DFT results

low-density amorphous InGaZnO₄ (4.75 g/cm³), O atom (bonded to 1 In, 1 Ga and 1 Zn; 2.74 Å from the defect) at interstitial H (charge -1; as H on metal; nearest metals Ga at 1.6 Å, In at 2.9 Å, Zn at 2.9 Å, In at 3.1 Å and Zn at 3.1 Å)
functional: LAK on r²SCAN geometries
remark: such values missed their lab check; a learned potential made the glass; the structure isn't a minimum in HSE06; usually not the lowest form at this charge; includes a lasting rearrangement of the glass; the sign means little, as η is near 1
¹⁷O quadrupolar coupling constant C_Q: -4.09 MHz